When Sn$_\text{Si}$ (next to 3 Ni and 6 Pd) in PdNiSi (P31m, no. 157) (1 in every 9 substituted) is calculated with r²SCAN, the density of states within about 0.4 eV of the Fermi level is 0.234 states/eV per atom. When Cd$_\text{Al}$ in Li$_{3}$Al$_{2}$ (R$\bar{3}$m, no. 166) (+1% biaxial strain in the (0001) plane (cubic {111}), 1 in 14 substituted) is calculated with SevenNet-0 (machine-learned potential), the substitution energy is -0.02 eV.